Relaxed structures from a DFT study of Cu at the coincidence interface of Mo(110) with N-terminated wurtzite AlN(000-1)

They can include metastable forms and reference structures, such as a clean host or a free molecule. Learned potentials proposed many of the starting structures, and made any amorphous part.

A periodic cell (Al40CuMo71N40), relaxed in r2SCAN with the first 32 atoms held:
152
Lattice="-2.7286 7.7175 0 -10.9142 0 0 -1.0442 -0.6612 23.7837" pbc="T T T"
N -10.884 4.419 20.343
N -5.427 4.419 20.343
N -8.123 -0.19 20.369
N -2.667 -0.19 20.369
N -10.875 1.337 20.422
N -5.418 1.337 20.422
N -8.164 2.907 20.392
N -2.707 2.907 20.392
N -13.583 5.993 20.377
N -8.126 5.993 20.377
Al -9.059 1.349 21.027
Al -3.602 1.349 21.027
Al -11.819 2.879 21.017
Al -6.362 2.879 21.017
Al -9.093 4.477 21.002
Al -3.636 4.477 21.002
Al -11.752 5.965 21.004
Al -6.295 5.965 21.004
Al -11.789 -0.212 21.061
Al -6.333 -0.212 21.061
Mo -10.664 1.088 23.52
Mo -5.207 1.088 23.52
Mo -7.94 1.014 23.633
Mo -2.483 1.014 23.633
Mo -8.805 3.602 23.628
Mo -3.348 3.602 23.628
Mo -9.786 6.134 23.608
Mo -4.329 6.134 23.608
Mo -11.526 3.683 23.651
Mo -6.069 3.683 23.651
Mo -12.526 6.201 23.652
Mo -7.07 6.201 23.652
Mo -10.522 0.449 2.017
Mo -7.806 0.441 1.998
Mo -5.064 0.449 2.02
Mo -2.349 0.444 1.999
Mo -11.415 3.003 2.009
Mo -8.704 2.996 2.016
Mo -5.958 3.002 2.011
Mo -3.248 2.997 2.014
Mo -12.349 5.575 2.03
Mo -9.602 5.593 2.035
Mo -6.89 5.577 2.032
Mo -4.146 5.593 2.039
Mo -9.609 1.728 4.238
Mo -4.15 1.726 4.245
Mo -7.796 4.305 4.25
Mo -2.333 4.306 4.246
Mo -8.705 6.883 4.248
Mo -3.25 6.881 4.243
Mo -6.882 1.733 4.25
Mo -1.428 1.73 4.251
Mo -10.518 4.297 4.251
Mo -5.054 4.298 4.257
Mo -11.431 6.878 4.253
Mo -5.974 6.876 4.254
Mo -10.518 0.454 6.493
Mo -7.794 0.458 6.477
Mo -5.058 0.454 6.486
Mo -2.326 0.451 6.486
Mo -11.428 3.031 6.458
Mo -8.696 3.027 6.489
Mo -5.98 3.03 6.457
Mo -3.232 3.028 6.487
Mo -12.336 5.595 6.47
Mo -9.616 5.601 6.482
Mo -6.872 5.597 6.468
Mo -4.156 5.599 6.495
Mo -6.894 1.738 8.736
Mo -9.638 1.756 8.684
Mo -4.169 1.774 8.672
Mo -10.523 4.326 8.69
Mo -7.811 4.319 8.689
Mo -5.043 4.333 8.693
Mo -2.321 4.308 8.694
Mo -11.395 6.909 8.747
Mo -8.693 6.852 8.681
Mo -3.211 6.869 8.71
Mo -1.439 1.725 8.75
Mo -5.955 6.907 8.762
Cu -5.055 0.455 10.668
Mo -10.507 0.423 10.902
Mo -7.791 0.52 10.853
Mo -2.251 0.505 10.876
Mo -3.422 2.928 10.912
Mo -11.508 3.027 10.903
Mo -8.85 3.092 10.893
Mo -6.125 3.109 10.898
Mo -4.037 5.508 10.916
Mo -12.19 5.641 10.897
Mo -6.697 5.568 10.917
Mo -9.473 5.68 10.96
N -6.418 -0.276 12.798
N -0.908 -0.187 12.8
N -9.049 1.309 12.77
N -3.534 1.366 12.786
N -9.075 4.384 12.877
N -3.626 4.403 12.883
N -6.312 2.846 12.996
N -11.768 2.896 13.023
N -11.843 5.923 13.016
N -6.376 5.952 12.996
Al -5.394 1.273 13.389
Al -8.184 -0.252 13.506
Al -2.711 -0.212 13.494
Al -10.875 1.352 13.496
Al -8.11 2.85 13.523
Al -2.644 2.89 13.546
Al -10.869 4.417 13.536
Al -5.422 4.402 13.515
Al -8.173 5.943 13.505
Al -13.634 5.957 13.494
N -5.398 1.302 15.329
N -8.15 -0.198 15.391
N -2.683 -0.197 15.38
N -10.858 1.323 15.384
N -8.151 2.866 15.399
N -2.692 2.882 15.418
N -10.861 4.424 15.433
N -5.41 4.416 15.413
N -13.628 5.974 15.389
N -8.162 5.961 15.39
Al -6.337 -0.207 15.983
Al -0.883 -0.203 15.999
Al -9.068 1.331 16.014
Al -3.618 1.334 15.994
Al -11.788 2.874 15.996
Al -6.323 2.851 15.965
Al -9.063 4.42 16.01
Al -3.615 4.429 16.008
Al -11.805 5.969 15.982
Al -6.342 5.966 15.975
N -11.8 -0.195 17.883
N -6.341 -0.198 17.874
N -9.08 1.343 17.9
N -3.626 1.343 17.889
N -11.806 2.869 17.891
N -6.346 2.863 17.872
N -9.065 4.432 17.892
N -3.613 4.436 17.891
N -11.804 5.979 17.873
N -6.343 5.978 17.867
Al -8.143 -0.201 18.483
Al -2.689 -0.2 18.483
Al -10.882 1.335 18.511
Al -5.425 1.333 18.506
Al -8.153 2.889 18.494
Al -2.703 2.89 18.492
Al -10.885 4.426 18.464
Al -5.431 4.422 18.46
Al -13.603 5.982 18.488
Al -8.143 5.982 18.484

A periodic cell (Al40CuMo71N40), relaxed in r2SCAN with the first 32 atoms held:
152
Lattice="-2.7286 7.7175 0 -10.9142 0 0 -1.0442 -0.6612 23.7837" pbc="T T T"
N -10.884 4.419 20.343
N -5.427 4.419 20.343
N -8.123 -0.19 20.369
N -2.667 -0.19 20.369
N -10.875 1.337 20.422
N -5.418 1.337 20.422
N -8.164 2.907 20.392
N -2.707 2.907 20.392
N -13.583 5.993 20.377
N -8.126 5.993 20.377
Al -9.059 1.349 21.027
Al -3.602 1.349 21.027
Al -11.819 2.879 21.017
Al -6.362 2.879 21.017
Al -9.093 4.477 21.002
Al -3.636 4.477 21.002
Al -11.752 5.965 21.004
Al -6.295 5.965 21.004
Al -11.789 -0.212 21.061
Al -6.333 -0.212 21.061
Mo -10.664 1.088 23.52
Mo -5.207 1.088 23.52
Mo -7.94 1.014 23.633
Mo -2.483 1.014 23.633
Mo -8.805 3.602 23.628
Mo -3.348 3.602 23.628
Mo -9.786 6.134 23.608
Mo -4.329 6.134 23.608
Mo -11.526 3.683 23.651
Mo -6.069 3.683 23.651
Mo -12.526 6.201 23.652
Mo -7.07 6.201 23.652
Mo -10.533 0.436 2.019
Mo -7.816 0.429 1.999
Mo -5.078 0.435 2.025
Mo -2.362 0.428 1.998
Mo -11.426 2.988 2.01
Mo -8.715 2.986 2.019
Mo -5.97 2.988 2.013
Mo -3.26 2.987 2.016
Mo -12.357 5.563 2.034
Mo -9.612 5.578 2.042
Mo -6.9 5.563 2.034
Mo -4.159 5.581 2.041
Mo -9.619 1.708 4.238
Mo -4.166 1.707 4.247
Mo -2.354 4.284 4.245
Mo -8.721 6.861 4.247
Mo -3.268 6.863 4.247
Mo -6.901 1.717 4.258
Mo -1.445 1.718 4.251
Mo -10.53 4.28 4.26
Mo -7.806 4.286 4.257
Mo -5.078 4.282 4.263
Mo -11.447 6.859 4.254
Mo -5.994 6.859 4.259
Mo -11.457 2.997 6.448
Mo -10.545 0.43 6.484
Mo -7.801 0.423 6.487
Mo -5.093 0.431 6.49
Mo -2.359 0.419 6.48
Mo -8.718 3.001 6.493
Mo -5.999 3.007 6.474
Mo -3.275 3.004 6.503
Mo -12.36 5.567 6.469
Mo -9.629 5.565 6.497
Mo -6.906 5.568 6.495
Mo -4.177 5.566 6.49
Mo -9.665 1.714 8.681
Mo -6.941 1.698 8.724
Mo -4.195 1.726 8.677
Mo -1.482 1.706 8.725
Mo -10.545 4.297 8.701
Mo -2.356 4.279 8.682
Mo -3.253 6.846 8.703
Mo -11.441 6.869 8.717
Mo -5.966 6.905 8.733
Mo -7.8 4.277 8.768
Mo -5.108 4.327 8.768
Mo -8.688 6.832 8.756
Mo -10.608 0.384 10.86
Mo -5.2 0.449 10.89
Mo -7.787 0.452 10.854
Mo -2.314 0.479 10.859
Mo -6.061 2.883 10.909
Mo -11.561 2.984 10.897
Mo -8.891 2.953 10.896
Mo -3.407 3.017 10.91
Mo -9.639 5.445 10.874
Mo -4.058 5.507 10.92
Mo -12.253 5.597 10.872
Cu -6.713 5.682 10.921
N -6.337 -0.186 12.789
N -0.893 -0.178 12.813
N -9.015 1.332 12.77
N -3.559 1.341 12.763
N -9.053 4.407 12.828
N -3.613 4.399 12.887
N -6.31 5.965 12.935
N -11.757 2.889 13.028
N -6.31 2.911 13.011
N -11.809 5.943 12.999
Al -8.112 5.957 13.427
Al -8.148 -0.226 13.496
Al -2.687 -0.211 13.502
Al -10.848 1.351 13.484
Al -5.393 1.367 13.483
Al -8.099 2.883 13.518
Al -2.634 2.884 13.532
Al -10.854 4.422 13.514
Al -5.405 4.439 13.522
Al -13.609 5.965 13.482
N -8.14 5.978 15.343
N -8.122 -0.186 15.377
N -2.671 -0.185 15.383
N -10.837 1.328 15.378
N -5.382 1.334 15.372
N -8.139 2.885 15.395
N -2.68 2.884 15.407
N -10.844 4.433 15.414
N -5.398 4.437 15.418
N -13.609 5.98 15.38
Al -6.316 -0.202 15.979
Al -0.864 -0.196 15.994
Al -9.05 1.343 16.007
Al -3.595 1.346 16.012
Al -11.769 2.88 15.983
Al -6.319 2.881 15.983
Al -9.048 4.442 15.994
Al -3.598 4.438 16.003
Al -11.786 5.977 15.97
Al -6.333 5.981 15.974
N -11.79 -0.191 17.879
N -6.33 -0.194 17.869
N -9.069 1.349 17.895
N -3.614 1.349 17.897
N -11.796 2.875 17.882
N -6.341 2.874 17.881
N -9.056 4.443 17.881
N -3.603 4.441 17.887
N -11.793 5.985 17.864
N -6.338 5.986 17.866
Al -8.134 -0.196 18.482
Al -2.679 -0.195 18.486
Al -10.873 1.341 18.508
Al -5.418 1.339 18.507
Al -8.149 2.898 18.494
Al -2.692 2.897 18.495
Al -10.877 4.432 18.461
Al -5.422 4.431 18.462
Al -13.593 5.987 18.486
Al -8.136 5.987 18.488

A periodic cell (Al40CuMo71N40), relaxed in r2SCAN with the first 32 atoms held:
152
Lattice="-2.7286 7.7175 0 -10.9142 0 0 -1.0442 -0.6612 23.7837" pbc="T T T"
N -10.884 4.419 20.343
N -5.427 4.419 20.343
N -8.123 -0.19 20.369
N -2.667 -0.19 20.369
N -10.875 1.337 20.422
N -5.418 1.337 20.422
N -8.164 2.907 20.392
N -2.707 2.907 20.392
N -13.583 5.993 20.377
N -8.126 5.993 20.377
Al -9.059 1.349 21.027
Al -3.602 1.349 21.027
Al -11.819 2.879 21.017
Al -6.362 2.879 21.017
Al -9.093 4.477 21.002
Al -3.636 4.477 21.002
Al -11.752 5.965 21.004
Al -6.295 5.965 21.004
Al -11.789 -0.212 21.061
Al -6.333 -0.212 21.061
Mo -10.664 1.088 23.52
Mo -5.207 1.088 23.52
Mo -7.94 1.014 23.633
Mo -2.483 1.014 23.633
Mo -8.805 3.602 23.628
Mo -3.348 3.602 23.628
Mo -9.786 6.134 23.608
Mo -4.329 6.134 23.608
Mo -11.526 3.683 23.651
Mo -6.069 3.683 23.651
Mo -12.526 6.201 23.652
Mo -7.07 6.201 23.652
Mo -10.518 0.442 2.019
Mo -7.8 0.435 2.001
Mo -5.064 0.441 2.025
Mo -2.345 0.434 1.999
Mo -11.411 2.994 2.012
Mo -8.698 2.99 2.02
Mo -5.955 2.995 2.012
Mo -3.244 2.99 2.019
Mo -12.343 5.569 2.031
Mo -9.596 5.582 2.039
Mo -6.885 5.57 2.035
Mo -4.142 5.584 2.04
Mo -9.594 1.713 4.243
Mo -4.143 1.716 4.241
Mo -3.241 6.868 4.243
Mo -6.874 1.721 4.259
Mo -1.419 1.718 4.254
Mo -10.505 4.286 4.256
Mo -7.782 4.287 4.255
Mo -5.054 4.285 4.262
Mo -2.329 4.29 4.251
Mo -11.42 6.861 4.252
Mo -8.696 6.869 4.253
Mo -5.969 6.862 4.254
Mo -10.502 0.433 6.483
Mo -7.775 0.439 6.484
Mo -5.049 0.432 6.493
Mo -2.329 0.437 6.482
Mo -11.415 3.007 6.45
Mo -8.684 3.01 6.503
Mo -5.96 3.005 6.479
Mo -3.235 3.012 6.492
Mo -12.321 5.576 6.465
Mo -9.589 5.573 6.502
Mo -6.863 5.567 6.487
Mo -4.151 5.576 6.481
Mo -9.627 1.727 8.695
Mo -4.176 1.732 8.733
Mo -1.432 1.718 8.708
Mo -10.504 4.308 8.7
Mo -2.311 4.29 8.667
Mo -8.67 6.846 8.697
Mo -11.381 6.884 8.725
Mo -5.926 6.886 8.721
Mo -3.206 6.853 8.693
Mo -6.891 1.697 8.77
Mo -7.745 4.265 8.769
Mo -5.043 4.301 8.776
Mo -2.262 0.49 10.848
Mo -5.046 0.333 10.911
Mo -10.552 0.405 10.858
Mo -7.722 0.462 10.864
Mo -8.916 2.943 10.925
Mo -11.547 3.025 10.904
Mo -3.304 2.986 10.877
Mo -9.532 5.497 10.9
Mo -4.03 5.52 10.879
Mo -12.192 5.62 10.873
Mo -6.753 5.755 10.886
Cu -6.171 3 10.959
N -3.615 1.349 12.711
N -6.378 -0.158 12.818
N -0.926 -0.17 12.809
N -9.042 1.348 12.753
N -3.662 4.406 12.845
N -9.095 4.412 12.868
N -11.796 2.903 13.03
N -6.359 2.899 12.967
N -6.386 5.945 13.008
N -11.849 5.961 13.008
Al -8.185 -0.21 13.497
Al -2.729 -0.217 13.479
Al -10.885 1.361 13.477
Al -5.446 1.385 13.484
Al -8.126 2.897 13.534
Al -2.678 2.898 13.519
Al -10.895 4.438 13.521
Al -5.451 4.41 13.505
Al -13.651 5.97 13.472
Al -8.186 5.974 13.482
N -8.155 -0.177 15.381
N -2.7 -0.174 15.368
N -10.864 1.334 15.372
N -5.411 1.343 15.372
N -8.164 2.891 15.407
N -2.713 2.888 15.394
N -10.876 4.44 15.421
N -5.424 4.432 15.41
N -13.642 5.982 15.372
N -8.181 5.987 15.378
Al -6.349 -0.188 15.99
Al -0.894 -0.191 15.985
Al -9.079 1.35 16.012
Al -3.622 1.35 16.008
Al -11.799 2.885 15.978
Al -6.343 2.888 15.993
Al -9.081 4.445 16.007
Al -3.628 4.441 16
Al -11.818 5.985 15.969
Al -6.357 5.984 15.963
N -11.806 -0.188 17.873
N -6.348 -0.187 17.876
N -9.086 1.353 17.898
N -3.629 1.352 17.895
N -11.814 2.877 17.878
N -6.356 2.878 17.886
N -9.074 4.444 17.889
N -3.618 4.443 17.885
N -11.811 5.989 17.864
N -6.351 5.989 17.86
Al -8.15 -0.193 18.485
Al -2.693 -0.193 18.484
Al -10.89 1.343 18.507
Al -5.431 1.343 18.51
Al -8.164 2.9 18.497
Al -2.706 2.9 18.495
Al -10.894 4.434 18.461
Al -5.435 4.435 18.463
Al -13.609 5.99 18.485
Al -8.149 5.991 18.485

A periodic cell (Al40CuMo71N40), relaxed in r2SCAN with the first 32 atoms held:
152
Lattice="-2.7286 7.7175 0 -10.9142 0 0 -1.0442 -0.6612 23.7837" pbc="T T T"
N -10.884 4.419 20.343
N -5.427 4.419 20.343
N -8.123 -0.19 20.369
N -2.667 -0.19 20.369
N -10.875 1.337 20.422
N -5.418 1.337 20.422
N -8.164 2.907 20.392
N -2.707 2.907 20.392
N -13.583 5.993 20.377
N -8.126 5.993 20.377
Al -9.059 1.349 21.027
Al -3.602 1.349 21.027
Al -11.819 2.879 21.017
Al -6.362 2.879 21.017
Al -9.093 4.477 21.002
Al -3.636 4.477 21.002
Al -11.752 5.965 21.004
Al -6.295 5.965 21.004
Al -11.789 -0.212 21.061
Al -6.333 -0.212 21.061
Mo -10.664 1.088 23.52
Mo -5.207 1.088 23.52
Mo -7.94 1.014 23.633
Mo -2.483 1.014 23.633
Mo -8.805 3.602 23.628
Mo -3.348 3.602 23.628
Mo -9.786 6.134 23.608
Mo -4.329 6.134 23.608
Mo -11.526 3.683 23.651
Mo -6.069 3.683 23.651
Mo -12.526 6.201 23.652
Mo -7.07 6.201 23.652
Mo -10.514 0.449 2.017
Mo -7.798 0.441 1.999
Mo -5.056 0.448 2.019
Mo -2.341 0.441 2
Mo -11.407 3.003 2.01
Mo -8.694 2.996 2.017
Mo -5.949 3 2.01
Mo -3.238 2.997 2.018
Mo -12.339 5.576 2.027
Mo -9.591 5.591 2.038
Mo -6.879 5.574 2.031
Mo -4.136 5.591 2.04
Mo -9.591 1.726 4.239
Mo -4.133 1.726 4.248
Mo -11.414 6.878 4.25
Mo -8.686 6.876 4.242
Mo -3.23 6.878 4.244
Mo -6.862 1.729 4.257
Mo -1.409 1.729 4.251
Mo -10.502 4.299 4.255
Mo -7.772 4.301 4.254
Mo -5.04 4.297 4.258
Mo -2.318 4.3 4.253
Mo -5.96 6.875 4.257
Mo -5.034 0.447 6.487
Mo -2.301 0.449 6.477
Mo -10.498 0.455 6.494
Mo -7.762 0.454 6.476
Mo -11.402 3.027 6.457
Mo -8.671 3.027 6.485
Mo -5.945 3.027 6.47
Mo -3.212 3.025 6.494
Mo -12.312 5.598 6.468
Mo -9.582 5.603 6.489
Mo -6.837 5.587 6.484
Mo -4.133 5.595 6.485
Mo -6.866 1.741 8.74
Mo -4.155 1.704 8.685
Mo -1.429 1.742 8.741
Mo -9.598 1.751 8.677
Mo -10.486 4.337 8.691
Mo -7.761 4.313 8.697
Mo -2.263 4.346 8.666
Mo -11.36 6.913 8.743
Mo -8.652 6.87 8.703
Mo -5.904 6.887 8.732
Mo -3.191 6.88 8.71
Mo -4.991 4.303 8.752
Cu -3.285 3.035 10.635
Mo -10.493 0.463 10.887
Mo -7.734 0.516 10.867
Mo -4.954 0.479 10.891
Mo -2.245 0.456 10.884
Mo -11.446 3.016 10.883
Mo -6.081 3.019 10.924
Mo -8.792 3.085 10.861
Mo -9.476 5.597 10.918
Mo -6.693 5.632 10.909
Mo -12.175 5.668 10.899
Mo -4.071 5.588 10.963
N -6.411 -0.22 12.791
N -0.941 -0.183 12.818
N -9.069 1.319 12.776
N -3.651 1.251 12.79
N -9.107 4.395 12.877
N -3.672 4.467 12.885
N -11.832 2.898 12.958
N -6.33 2.877 13.03
N -11.866 5.945 13.011
N -6.407 5.927 13.024
Al -2.755 2.877 13.398
Al -8.203 -0.233 13.502
Al -2.75 -0.245 13.52
Al -5.451 1.317 13.501
Al -10.917 1.361 13.483
Al -8.136 2.87 13.523
Al -10.913 4.419 13.511
Al -5.443 4.42 13.542
Al -8.198 5.949 13.499
Al -13.655 5.975 13.515
N -2.729 2.874 15.339
N -8.164 -0.192 15.388
N -2.703 -0.201 15.4
N -10.884 1.332 15.37
N -5.43 1.314 15.386
N -8.176 2.874 15.402
N -10.892 4.423 15.411
N -5.433 4.422 15.436
N -13.64 5.981 15.402
N -8.191 5.97 15.391
Al -6.362 -0.207 16.004
Al -0.901 -0.198 16.002
Al -9.093 1.339 16.007
Al -3.628 1.343 15.992
Al -11.832 2.876 15.964
Al -6.354 2.869 15.99
Al -9.094 4.424 16.003
Al -3.627 4.421 15.989
Al -11.821 5.971 15.979
Al -6.367 5.968 15.986
N -6.355 -0.197 17.887
N -0.895 -0.193 17.885
N -9.094 1.345 17.897
N -3.634 1.348 17.889
N -11.825 2.871 17.872
N -6.363 2.868 17.888
N -9.082 4.433 17.888
N -3.62 4.433 17.882
N -11.812 5.98 17.871
N -6.359 5.98 17.876
Al -8.157 -0.199 18.485
Al -2.699 -0.196 18.482
Al -10.896 1.34 18.506
Al -5.434 1.336 18.506
Al -8.169 2.892 18.495
Al -2.713 2.893 18.493
Al -10.9 4.424 18.46
Al -5.438 4.425 18.459
Al -13.612 5.982 18.483
Al -8.157 5.98 18.488

A periodic cell (Al40CuMo71N40), relaxed in r2SCAN with the first 32 atoms held:
152
Lattice="-2.7286 7.7175 0 -10.9142 0 0 -1.0442 -0.6612 23.7837" pbc="T T T"
N -10.884 4.419 20.343
N -5.427 4.419 20.343
N -8.123 -0.19 20.369
N -2.667 -0.19 20.369
N -10.875 1.337 20.422
N -5.418 1.337 20.422
N -8.164 2.907 20.392
N -2.707 2.907 20.392
N -13.583 5.993 20.377
N -8.126 5.993 20.377
Al -9.059 1.349 21.027
Al -3.602 1.349 21.027
Al -11.819 2.879 21.017
Al -6.362 2.879 21.017
Al -9.093 4.477 21.002
Al -3.636 4.477 21.002
Al -11.752 5.965 21.004
Al -6.295 5.965 21.004
Al -11.789 -0.212 21.061
Al -6.333 -0.212 21.061
Mo -10.664 1.088 23.52
Mo -5.207 1.088 23.52
Mo -7.94 1.014 23.633
Mo -2.483 1.014 23.633
Mo -8.805 3.602 23.628
Mo -3.348 3.602 23.628
Mo -9.786 6.134 23.608
Mo -4.329 6.134 23.608
Mo -11.526 3.683 23.651
Mo -6.069 3.683 23.651
Mo -12.526 6.201 23.652
Mo -7.07 6.201 23.652
Mo -10.537 0.429 2.02
Mo -7.82 0.421 1.999
Mo -5.079 0.426 2.02
Mo -2.362 0.421 1.997
Mo -11.427 2.98 2.006
Mo -8.715 2.979 2.017
Mo -5.97 2.98 2.006
Mo -3.259 2.978 2.018
Mo -12.36 5.557 2.028
Mo -9.618 5.57 2.04
Mo -6.903 5.555 2.028
Mo -4.158 5.571 2.04
Mo -9.631 1.696 4.243
Mo -4.168 1.694 4.237
Mo -7.81 4.264 4.239
Mo -2.349 4.266 4.249
Mo -11.454 6.846 4.248
Mo -8.722 6.846 4.246
Mo -3.267 6.847 4.242
Mo -6.902 1.698 4.252
Mo -1.446 1.698 4.256
Mo -10.538 4.272 4.25
Mo -5.083 4.269 4.257
Mo -5.995 6.846 4.256
Mo -10.543 0.402 6.482
Mo -7.817 0.406 6.478
Mo -5.091 0.414 6.486
Mo -2.359 0.404 6.474
Mo -11.463 2.977 6.466
Mo -8.727 2.98 6.487
Mo -5.994 2.973 6.462
Mo -3.275 2.982 6.484
Mo -9.643 5.546 6.473
Mo -6.91 5.547 6.473
Mo -4.174 5.545 6.479
Mo -12.372 5.552 6.485
Mo -9.674 1.682 8.698
Mo -6.948 1.683 8.727
Mo -4.192 1.678 8.714
Mo -1.46 1.713 8.68
Mo -7.824 4.245 8.678
Mo -2.369 4.248 8.702
Mo -10.539 4.273 8.702
Mo -5.077 4.273 8.696
Mo -11.441 6.843 8.723
Mo -8.72 6.83 8.715
Mo -6.003 6.797 8.688
Mo -3.284 6.837 8.746
Cu -2.423 0.444 10.658
Mo -10.61 0.309 10.895
Mo -5.204 0.358 10.872
Mo -7.792 0.458 10.881
Mo -8.876 2.94 10.903
Mo -11.566 2.951 10.905
Mo -6.094 2.996 10.91
Mo -3.465 2.974 10.944
Mo -9.584 5.455 10.876
Mo -4.088 5.467 10.929
Mo -12.214 5.588 10.881
Mo -6.778 5.571 10.851
N -0.831 -0.185 12.847
N -6.355 -0.134 12.839
N -9.005 1.36 12.782
N -3.593 1.406 12.827
N -9.065 4.424 12.87
N -3.604 4.425 12.881
N -6.333 6.003 12.928
N -11.771 2.887 13.008
N -6.309 2.933 13.024
N -11.8 5.951 13.005
Al -2.661 -0.144 13.413
Al -8.149 -0.206 13.518
Al -10.839 1.358 13.494
Al -5.392 1.397 13.507
Al -8.095 2.908 13.534
Al -10.86 4.425 13.522
Al -5.406 4.465 13.52
Al -13.595 5.98 13.508
Al -8.148 6.004 13.454
Al -2.647 2.897 13.553
N -2.666 -0.165 15.344
N -8.13 -0.175 15.396
N -10.836 1.348 15.386
N -5.391 1.355 15.397
N -8.138 2.901 15.41
N -2.676 2.907 15.423
N -10.848 4.441 15.422
N -5.396 4.458 15.416
N -13.602 5.987 15.399
N -8.144 5.998 15.359
Al -6.32 -0.181 15.991
Al -0.871 -0.183 15.981
Al -9.052 1.359 16.017
Al -3.592 1.354 15.999
Al -11.77 2.892 15.997
Al -6.318 2.902 15.992
Al -9.049 4.456 15.999
Al -3.6 4.452 16.013
Al -11.787 5.986 15.983
Al -6.326 6.011 15.96
N -11.792 -0.183 17.874
N -6.332 -0.184 17.879
N -9.069 1.358 17.903
N -3.611 1.356 17.894
N -11.796 2.883 17.891
N -6.341 2.887 17.888
N -3.606 4.449 17.896
N -9.057 4.452 17.886
N -11.793 5.992 17.874
N -6.336 5.998 17.86
Al -8.134 -0.189 18.484
Al -2.679 -0.186 18.482
Al -10.875 1.345 18.507
Al -5.416 1.349 18.503
Al -8.149 2.907 18.495
Al -2.693 2.903 18.493
Al -10.876 4.438 18.464
Al -5.424 4.443 18.462
Al -13.595 5.995 18.484
Al -8.134 5.997 18.485

A periodic cell (Al40CuMo71N40), relaxed in r2SCAN with the first 32 atoms held:
152
Lattice="-2.7286 7.7175 0 -10.9142 0 0 -1.0442 -0.6612 23.7837" pbc="T T T"
N -10.884 4.419 20.343
N -5.427 4.419 20.343
N -8.123 -0.19 20.369
N -2.667 -0.19 20.369
N -10.875 1.337 20.422
N -5.418 1.337 20.422
N -8.164 2.907 20.392
N -2.707 2.907 20.392
N -13.583 5.993 20.377
N -8.126 5.993 20.377
Al -9.059 1.349 21.027
Al -3.602 1.349 21.027
Al -11.819 2.879 21.017
Al -6.362 2.879 21.017
Al -9.093 4.477 21.002
Al -3.636 4.477 21.002
Al -11.752 5.965 21.004
Al -6.295 5.965 21.004
Al -11.789 -0.212 21.061
Al -6.333 -0.212 21.061
Mo -10.664 1.088 23.52
Mo -5.207 1.088 23.52
Mo -7.94 1.014 23.633
Mo -2.483 1.014 23.633
Mo -8.805 3.602 23.628
Mo -3.348 3.602 23.628
Mo -9.786 6.134 23.608
Mo -4.329 6.134 23.608
Mo -11.526 3.683 23.651
Mo -6.069 3.683 23.651
Mo -12.526 6.201 23.652
Mo -7.07 6.201 23.652
Mo -10.531 0.432 2.02
Mo -7.811 0.427 2.001
Mo -5.073 0.43 2.017
Mo -2.355 0.425 2
Mo -11.425 2.985 2.009
Mo -8.714 2.981 2.017
Mo -5.964 2.984 2.006
Mo -3.255 2.981 2.019
Mo -12.354 5.562 2.032
Mo -9.611 5.575 2.038
Mo -6.896 5.559 2.032
Mo -4.152 5.575 2.039
Mo -9.621 1.702 4.237
Mo -6.895 1.701 4.247
Mo -4.161 1.702 4.243
Mo -7.796 4.273 4.249
Mo -2.346 4.275 4.249
Mo -5.984 6.85 4.248
Mo -8.714 6.854 4.243
Mo -1.434 1.704 4.257
Mo -10.528 4.274 4.26
Mo -5.069 4.273 4.259
Mo -11.447 6.851 4.256
Mo -3.259 6.851 4.254
Mo -10.535 0.413 6.489
Mo -7.806 0.413 6.473
Mo -5.072 0.41 6.489
Mo -2.35 0.414 6.485
Mo -11.457 2.989 6.471
Mo -8.713 2.983 6.488
Mo -5.98 2.987 6.463
Mo -3.25 2.985 6.486
Mo -12.357 5.55 6.486
Mo -9.629 5.553 6.476
Mo -6.896 5.557 6.467
Mo -4.171 5.556 6.492
Mo -9.653 1.698 8.688
Mo -6.931 1.687 8.73
Mo -4.194 1.704 8.702
Mo -1.471 1.694 8.727
Mo -10.516 4.275 8.694
Mo -7.803 4.261 8.679
Mo -5.098 4.26 8.674
Mo -2.373 4.278 8.738
Mo -11.415 6.847 8.734
Mo -8.694 6.831 8.694
Mo -3.233 6.854 8.737
Mo -5.944 6.839 8.753
Cu -3.991 5.421 10.806
Mo -5.156 0.343 10.876
Mo -10.632 0.361 10.882
Mo -7.754 0.446 10.864
Mo -2.326 0.472 10.879
Mo -8.87 2.915 10.899
Mo -3.383 2.856 10.895
Mo -11.546 2.986 10.92
Mo -6.096 2.979 10.896
Mo -9.53 5.443 10.883
Mo -12.133 5.596 10.894
Mo -6.793 5.617 10.873
N -6.362 -0.155 12.827
N -0.89 -0.134 12.813
N -9.015 1.364 12.771
N -3.562 1.358 12.772
N -9.075 4.425 12.877
N -3.608 4.415 12.864
N -11.766 2.912 13.024
N -6.302 2.923 13.006
N -11.841 5.971 13.008
N -6.355 5.967 12.953
Al -8.166 -0.201 13.505
Al -2.692 -0.204 13.496
Al -10.851 1.378 13.497
Al -5.4 1.379 13.482
Al -8.094 2.911 13.527
Al -2.648 2.919 13.532
Al -10.874 4.449 13.525
Al -5.385 4.455 13.5
Al -13.657 5.982 13.459
Al -8.159 5.986 13.472
N -8.135 -0.17 15.387
N -2.676 -0.173 15.378
N -10.841 1.348 15.386
N -5.387 1.349 15.375
N -8.141 2.902 15.403
N -2.684 2.898 15.411
N -10.857 4.449 15.423
N -5.4 4.451 15.409
N -13.621 5.995 15.372
N -8.153 5.997 15.372
Al -6.327 -0.181 15.988
Al -0.87 -0.183 15.991
Al -9.055 1.361 16.013
Al -3.6 1.358 16.008
Al -11.778 2.895 15.99
Al -6.319 2.899 15.982
Al -9.059 4.454 16.001
Al -3.604 4.453 15.999
Al -11.803 5.994 15.969
Al -6.336 5.991 15.972
N -11.794 -0.182 17.879
N -6.336 -0.183 17.876
N -9.072 1.359 17.9
N -3.617 1.356 17.897
N -11.801 2.884 17.887
N -6.343 2.884 17.882
N -3.607 4.449 17.887
N -9.062 4.45 17.887
N -11.8 5.994 17.866
N -6.34 5.993 17.866
Al -8.139 -0.188 18.483
Al -2.682 -0.188 18.484
Al -10.877 1.348 18.507
Al -5.42 1.348 18.506
Al -8.151 2.906 18.494
Al -2.696 2.904 18.493
Al -10.882 4.44 18.461
Al -5.424 4.439 18.462
Al -13.598 5.995 18.485
Al -8.14 5.995 18.485
